- OH-terminated amorphous InGaZnO4 (6.9 OH nm⁻²), HfCl4 adsorbed on a full inhibitor layer of butanethiol (bound by BuSH + OH* → C4H9S* + H2O; 5.2 per nm²), 1.16 nm² cell: HSE06-D3(BJ)//r²SCAN+rVV10 (remark: not checked against measurements; one patch of a glass that a learned potential made; the slab has a lower form) energy of molecular adsorption, with negative values meaning bound -0.59 eV
- OH-terminated amorphous SiO2 (4.1 OH nm⁻²), tricarbonyl(trimethylenemethane)ruthenium adsorbed on a full inhibitor layer of butanoic acid (bound by nPrCOOH + OH* → C4H7O2* + H2O; 3.4 per nm²), less one molecule per cell,, 1.45 nm² cell: ωB97M-V//r²SCAN+rVV10 (remark: not checked against measurements; one patch of a glass that a learned potential made; the slab has a lower form) energy of molecular adsorption, with negative values meaning bound -0.66 eV
- Ru(0001) (clean surface), (cyclopentadienyl)tris(dimethylamido)hafnium adsorbed on a full inhibitor layer of benzotriazole (bound by benzotriazole → C6H5N3*; 1.9 per nm²), less one molecule per cell,, 1.57 nm² cell: r²SCAN+rVV10 (remark: not checked against measurements) energy of molecular adsorption, with negative values meaning bound -1.73 eV
- Mo(110) (clean surface), bis(cyclopentadienyl)dihydridomolybdenum adsorbed on a full inhibitor layer of aniline (bound by aniline → C6H6N* + ½ H2; 2.6 per nm²), 1.54 nm² cell: r²SCAN+rVV10 (remark: not checked against measurements) energy of molecular adsorption, with negative values meaning bound -0.77 eV
- amorphous Si3N4 surface with 4.3 NH2 nm⁻² and 4.3 NH nm⁻², HfCl4 adsorbed on a full inhibitor layer of butylamine (bound by BuNH2 → C4H11N*; 1.7 per nm²), 1.16 nm² cell: rev-vdW-DF2//r²SCAN+rVV10 (remark: not checked against measurements; one patch of a glass that a learned potential made; the slab has a lower form) energy of molecular adsorption, with negative values meaning bound -2.09 eV
- amorphous Al2O3 with 7.2 OH per nm², bis(tert-butylimido)bis(dimethylamido)molybdenum adsorbed on a full inhibitor layer of butylphosphonic acid (bound by BuPO3H2 + OH* → PC4H10O3* + H2O; 5.4 per nm²), 1.11 nm² cell: r²SCAN+rVV10 (remark: not checked against measurements; crowded by its periodic images; one patch of a glass that a learned potential made; the reference layer relaxed to a lower form; the slab has a lower form) energy of molecular adsorption, with negative values meaning bound -0.79 eV
- Cu2O(100) with 5.6×10¹⁴ cm⁻² bridging OH (copper native oxide model), H2 adsorbed on a full inhibitor layer of acetic acid (bound by AcOH + OH* → C2H3O2* + H2O; 5.6 per nm²), 1.43 nm² cell: rev-vdW-DF2//r²SCAN+rVV10 (remark: r2SCAN+rVV10 missed its lab check on layers' densities and losses; the reference surface relaxed to a lower form) energy of molecular adsorption, with negative values meaning bound -0.04 eV
- W(110) (clean surface), tetrakis(tert-butoxo)hafnium adsorbed on a full inhibitor layer of bis(dimethylamino)dimethylsilane (bound by SiMe2(NMe2)2 → SiC4H12N* + C2H6N*; 1.3 per nm²), 1.48 nm² cell: rev-vdW-DF2//r²SCAN+rVV10 (remark: not checked against measurements) energy of molecular adsorption, with negative values meaning bound -0.76 eV
- native oxide of molybdenum, modeled as amorphous MoO3 with 4.1 OH per nm², MoO2Cl2 adsorbed on a full inhibitor layer of (dimethylamino)trimethylsilane (bound by SiMe3(NMe2) + H* → SiC3H9* + C2H7N; 2.7 per nm²), 1.46 nm² cell: rev-vdW-DF2//r²SCAN+rVV10 (remark: not checked against measurements; a surface atom is drawn up, over an unknown barrier; one patch of a glass that a learned potential made) energy of molecular adsorption, with negative values meaning bound -0.28 eV
- wurtzite CoO(0001) with 5.7 bridging OH per nm² (a model of cobalt's native oxide), tricarbonyl(trimethylenemethane)ruthenium adsorbed on a full inhibitor layer of acetic acid (bound by AcOH + OH* → C2H3O2* + H2O; 5.7 per nm²), 1.40 nm² cell: r²SCAN+rVV10 (remark: not checked against measurements) energy of molecular adsorption, with negative values meaning bound -0.42 eV
- OH-terminated amorphous TiO2 (4.1 OH nm⁻²), TiCl4 adsorbed on a full inhibitor layer of bis(dimethylamino)dimethylsilane (bound by SiMe2(NMe2)2 + H* → SiC4H12N* + C2H7N; 2.0 per nm²), less one molecule per cell,, 1.46 nm² cell: optB88-vdW//r²SCAN+rVV10 (remark: not checked against measurements; one patch of a glass that a learned potential made) energy of molecular adsorption, with negative values meaning bound -1.08 eV
- bare TiN(100), (tert-butyl)(dimethylamino)dimethylsilane adsorbed, 1.16 nm² cell: rev-vdW-DF2//r²SCAN+rVV10 (remark: not checked against measurements) energy of molecular adsorption, with negative values meaning bound -0.87 eV